Simulation summary

| Crystal | Symmetry | Method | Result |
|---|---|---|---|
| AgBiAuTe3 | No. 11 | r²SCAN+rVV10 | ħω_p 3.32 eV; √⟨v_F²⟩ 5.35 ×10⁵ m/s; product of resistivity and mean free path 26.0 ×10⁻¹⁶ Ω m²; lowest free-carrier plasma energy 2.70 eV; maximum plasma energy ħω_p 3.71 eV; best-axis ρλ 21.7 ×10⁻¹⁶ Ω m² |
| CoGaSn | F-43m | r²SCAN | ħω_p 6.42 eV; √⟨v_F²⟩ 6.47 ×10⁵ m/s; product of resistivity and mean free path 7.92 ×10⁻¹⁶ Ω m² |
| VMoGaC | No. 164 | r²SCAN | ħω_p 4.20 eV; √⟨v_F²⟩ 4.54 ×10⁵ m/s; product of resistivity and mean free path 13.8 ×10⁻¹⁶ Ω m²; lowest free-carrier plasma energy 1.96 eV; maximum plasma energy ħω_p 4.96 eV; best-axis ρλ 10.4 ×10⁻¹⁶ Ω m² |
| Ni6ZnGe | No. 187 | r²SCAN | ħω_p 2.54 eV; √⟨v_F²⟩ 1.98 ×10⁵ m/s; product of resistivity and mean free path 16.9 ×10⁻¹⁶ Ω m²; lowest free-carrier plasma energy 1.97 eV; maximum plasma energy ħω_p 3.39 eV; best-axis ρλ 10.1 ×10⁻¹⁶ Ω m² |
| PuRh2 | No. 227 | r²SCAN | ħω_p 3.72 eV; √⟨v_F²⟩ 2.93 ×10⁵ m/s; product of resistivity and mean free path 13.2 ×10⁻¹⁶ Ω m²; transport spin polarisation -30 % |
| Dy8Rh5C12 | No. 12 | r²SCAN | ħω_p 2.32 eV; √⟨v_F²⟩ 3.96 ×10⁵ m/s; product of resistivity and mean free path 38.5 ×10⁻¹⁶ Ω m²; lowest free-carrier plasma energy 1.64 eV; maximum plasma energy ħω_p 2.83 eV; best-axis ρλ 27.5 ×10⁻¹⁶ Ω m² |
| Sc2Co3Cu | No. 166 | r²SCAN | ħω_p 3.75 eV; √⟨v_F²⟩ 3.71 ×10⁵ m/s; product of resistivity and mean free path 13.9 ×10⁻¹⁶ Ω m²; lowest free-carrier plasma energy 3.72 eV; maximum plasma energy ħω_p 3.79 eV; best-axis ρλ 13.7 ×10⁻¹⁶ Ω m² |
| LaPd4Zn2Al | R-3m | r²SCAN | ħω_p 4.94 eV; √⟨v_F²⟩ 6.20 ×10⁵ m/s; product of resistivity and mean free path 13.6 ×10⁻¹⁶ Ω m²; lowest free-carrier plasma energy 4.31 eV; maximum plasma energy ħω_p 5.23 eV; best-axis ρλ 12.2 ×10⁻¹⁶ Ω m² |
| La4Se3S | No. 65 | r²SCAN+rVV10 | ħω_p 3.83 eV; √⟨v_F²⟩ 5.16 ×10⁵ m/s; product of resistivity and mean free path 18.8 ×10⁻¹⁶ Ω m²; lowest free-carrier plasma energy 3.34 eV; maximum plasma energy ħω_p 4.25 eV; best-axis ρλ 16.1 ×10⁻¹⁶ Ω m² |
| ScZr2AlN | No. 123 | r²SCAN | ħω_p 3.72 eV; √⟨v_F²⟩ 3.83 ×10⁵ m/s; product of resistivity and mean free path 14.8 ×10⁻¹⁶ Ω m²; lowest free-carrier plasma energy 3.58 eV; maximum plasma energy ħω_p 3.98 eV; best-axis ρλ 13.1 ×10⁻¹⁶ Ω m² |
| Hf2Ta4Ge3C3 | C2/c | r²SCAN | ħω_p 4.06 eV; √⟨v_F²⟩ 4.42 ×10⁵ m/s; product of resistivity and mean free path 15.3 ×10⁻¹⁶ Ω m²; lowest free-carrier plasma energy 2.76 eV; maximum plasma energy ħω_p 4.64 eV; best-axis ρλ 12.0 ×10⁻¹⁶ Ω m² |
| Sr4CaMg | No. 15 | r²SCAN | ħω_p 1.98 eV; √⟨v_F²⟩ 2.62 ×10⁵ m/s; product of resistivity and mean free path 35.8 ×10⁻¹⁶ Ω m²; lowest free-carrier plasma energy 1.64 eV; maximum plasma energy ħω_p 2.36 eV; best-axis ρλ 26.1 ×10⁻¹⁶ Ω m² |
| MgRhP | No. 189 | r²SCAN | ħω_p 4.30 eV; √⟨v_F²⟩ 6.55 ×10⁵ m/s; product of resistivity and mean free path 20.0 ×10⁻¹⁶ Ω m²; lowest free-carrier plasma energy 1.61 eV; maximum plasma energy ħω_p 7.10 eV; best-axis ρλ 7.67 ×10⁻¹⁶ Ω m² |
| MgPd2Au8 | Immm | r²SCAN | ħω_p 5.98 eV; √⟨v_F²⟩ 8.64 ×10⁵ m/s; product of resistivity and mean free path 12.5 ×10⁻¹⁶ Ω m²; lowest free-carrier plasma energy 5.78 eV; maximum plasma energy ħω_p 6.08 eV; best-axis ρλ 11.8 ×10⁻¹⁶ Ω m² |
| Y6Cu8P8O3 | C222 | r²SCAN | ħω_p 2.00 eV; √⟨v_F²⟩ 3.60 ×10⁵ m/s; product of resistivity and mean free path 47.1 ×10⁻¹⁶ Ω m²; lowest free-carrier plasma energy 1.15 eV; maximum plasma energy ħω_p 2.31 eV; best-axis ρλ 35.6 ×10⁻¹⁶ Ω m² |
| Zr9W4B | No. 194 | r²SCAN | ħω_p 1.67 eV; √⟨v_F²⟩ 1.73 ×10⁵ m/s; product of resistivity and mean free path 32.8 ×10⁻¹⁶ Ω m²; lowest free-carrier plasma energy 1.51 eV; maximum plasma energy ħω_p 1.95 eV; best-axis ρλ 23.9 ×10⁻¹⁶ Ω m² |
| ZrCuAu2Zn2 | No. 164 | r²SCAN | ħω_p 4.64 eV; √⟨v_F²⟩ 4.65 ×10⁵ m/s; product of resistivity and mean free path 12.1 ×10⁻¹⁶ Ω m²; lowest free-carrier plasma energy 4.18 eV; maximum plasma energy ħω_p 4.85 eV; best-axis ρλ 11.1 ×10⁻¹⁶ Ω m² |
| In2Zr3Te6 | No. 12 | r²SCAN+rVV10 | ħω_p 2.61 eV; √⟨v_F²⟩ 4.21 ×10⁵ m/s; product of resistivity and mean free path 30.9 ×10⁻¹⁶ Ω m²; lowest free-carrier plasma energy 1.05 eV; maximum plasma energy ħω_p 3.11 eV; best-axis ρλ 21.7 ×10⁻¹⁶ Ω m² |
| Y2AgO4 | I4/mmm | r²SCAN | ħω_p 3.66 eV; √⟨v_F²⟩ 9.75 ×10⁵ m/s; product of resistivity and mean free path 35.6 ×10⁻¹⁶ Ω m²; lowest free-carrier plasma energy 0.01 eV; maximum plasma energy ħω_p 4.49 eV; best-axis ρλ 23.7 ×10⁻¹⁶ Ω m² |
| Hf2AsS2 | No. 166 | r²SCAN+rVV10 | ħω_p 3.51 eV; √⟨v_F²⟩ 5.67 ×10⁵ m/s; product of resistivity and mean free path 23.1 ×10⁻¹⁶ Ω m²; lowest free-carrier plasma energy 0.82 eV; maximum plasma energy ħω_p 4.26 eV; best-axis ρλ 15.7 ×10⁻¹⁶ Ω m² |
| Zr2Ir2Sn | No. 127 | r²SCAN | ħω_p 3.10 eV; √⟨v_F²⟩ 6.07 ×10⁵ m/s; product of resistivity and mean free path 33.4 ×10⁻¹⁶ Ω m²; lowest free-carrier plasma energy 2.80 eV; maximum plasma energy ħω_p 3.63 eV; best-axis ρλ 26.9 ×10⁻¹⁶ Ω m² |
| Y4Au2O | No. 11 | r²SCAN | ħω_p 2.29 eV; √⟨v_F²⟩ 2.32 ×10⁵ m/s; product of resistivity and mean free path 25.3 ×10⁻¹⁶ Ω m²; lowest free-carrier plasma energy 1.65 eV; maximum plasma energy ħω_p 2.95 eV; best-axis ρλ 18.6 ×10⁻¹⁶ Ω m² |
| Sr5Ge3 | I4/mcm | r²SCAN | ħω_p 1.12 eV; √⟨v_F²⟩ 2.41 ×10⁵ m/s; product of resistivity and mean free path 101 ×10⁻¹⁶ Ω m²; lowest free-carrier plasma energy 0.56 eV; maximum plasma energy ħω_p 1.32 eV; best-axis ρλ 72.5 ×10⁻¹⁶ Ω m² |
| CaMg5Pd6 | No. 10 | r²SCAN | ħω_p 5.88 eV; √⟨v_F²⟩ 8.10 ×10⁵ m/s; product of resistivity and mean free path 12.6 ×10⁻¹⁶ Ω m²; lowest free-carrier plasma energy 5.18 eV; maximum plasma energy ħω_p 6.62 eV; best-axis ρλ 10.1 ×10⁻¹⁶ Ω m² |